Simulation summary

YTh3 in Pm-3m / MACE-MPA-0 (machine-learned potential) / volume 32.3 Å³ per atom